Computed values

Crystal, Space group, Theory, Density of states at the Fermi level [per eV per atom]
NiPd4Cu, P4/mmm, r2SCAN, 0.67
Sc₁₁Mg₉Ag₄, Cmmm, r2SCAN, 0.84
Sc₂MgCu₃, P-3m1, r2SCAN, 0.60
Mg₂FeGe₂, C2/m, r2SCAN, 0.31
CrNi₅Pd₂, I4/mmm, r2SCAN, 1.02
AgRhF5, C2/c, r2SCAN, 0.31
Sc₂Ga₃Al₃, Pmmm, r2SCAN, 0.32
Pd₂HfGa, Pmmn, r2SCAN, 0.58
TlCu₄F₇, Immm, r2SCAN+U, 0.38
Zr5Al3P, P63/mcm, r2SCAN, 0.68
Ba2Ca3Al5Sn, P-6m2, r2SCAN, 0.26
Y₂Sb₂O, C2/m, r2SCAN+rVV10, 0.18
Zr₃TcZn₂, P4/mmm, r2SCAN, 0.55
Y₂IrAs, Amm2, r2SCAN, 0.26
CaLaPd, P2₁/c, r2SCAN, 0.87
MnRh₅, Amm2, r2SCAN, 1.38
Y₄Pd₁₂Si, Im-3m, r2SCAN, 0.17
La3Mg3PtAu2, P-62m, r2SCAN, 0.82
YPt₇Sb₂P₂, I4/mmm, r2SCAN, 0.31
Sr₉In₃O₂, P-3m1, r2SCAN, 0.63
Pd₈CuP₂, C2/m, r2SCAN, 0.42
MgMnGa₂, P4/mmm, r2SCAN, 0.27
V₂Mn, Cmcm, r2SCAN, 0.51
YFeNi₂, P6₃/mmc, r2SCAN, 0.57